Formula  Symmetry  Case  experiment  Theory  Work function [eV]
C54 TiSi2  Fddd  (001) surface, 4.3 Å film  TiSi2 (Fddd): work function 3.95 eV  PBE  3.94